Computed values

With DFT (r2SCAN), we obtain for Ni2O4Zn in I4_1/a, #88 a largest atomic moment of 0.86 μB, a magnetisation of 0.34 T and a lead of parallel spins over the best other order of 5 meV per magnetic atom. With r²SCAN+U, we obtain for La2FeAlO6 in R-3 a largest atomic moment of 4.00 μB, a magnetisation of 0.00 T and a lead of parallel spins over the best other order of -12 meV per magnetic atom.